DFT results

crystal  system  functional  remark  result
reaction Ru(PhEt)(chd)* → Ru(PhEt)* + chd* on Ru(10-15) precovered with 5.9 O per nm²  1.69 nm² cell, PhEt: ethylbenzene, chd: 1,3-cyclohexadiene  harmonic transition-state theory on RPBE//rev-vdW-DF2  a bond is so stretched that an adsorbate may be little more than its pieces; the layer rearranges into a higher form than its reference, and a lower one may exist; the barrier may be far too high, as the path may not begin at the reactant's lowest pose; the search may have missed a lower arrangement of the layer; only an estimate, as no saddle converged; may be too fast, as any rise to the separated fragments isn't counted; the reactant is unbound in this method, so this means little  log10 k_fwd (s⁻¹) at 200 °C 13.0; log10 k_fwd (s⁻¹) at 300 °C 13.1; log10 k_fwd (s⁻¹) at 400 °C 13.1
amorphous SiO2 with 4.1 OH per nm²  band of the Si-O stretch of O bonded to Hf and Si (mixed with the Si-O stretch of OH bonded to Si; antisymmetric Hf-O stretch of O bonded to Hf and Si; the lower in wavenumber of 2 such; one mode per cell) at the reacting site after the step O-H* + O-HfCl3* → (O)2HfCl2* + HCl (earlier: HfCl4 binds at O-H and loses Cl as HCl), 1.5 nm² cell  GGA-PBEsol  such values missed their lab check in r2SCAN+rVV10; one small patch, and a learned potential made the glass; the product may have lower forms  harmonic frequency ω 966 cm-1